DFT results

formula & system & method & d(Ga–F) of the breaking bond [Å] & Mayer bond order of the breaking Ga–F bond & d(Si–I) of the breaking bond [Å] & Mayer bond order of the breaking Si–I bond & distance between the Ga and I atoms of the bond being made [Å] & Mayer bond index for the forming Ga-I bond \\
\hline
transition structure for formation of GaF$_2$I and SiH$_2$FI via gas-phase ligand exchange of GaF$_3$ with SiH$_2$I$_2$ & on the S = 0 spin surface & ωB97X-D3(BJ) & 1.94 & 0.46 & 2.76 & 0.64 & 2.51 & 0.78 \\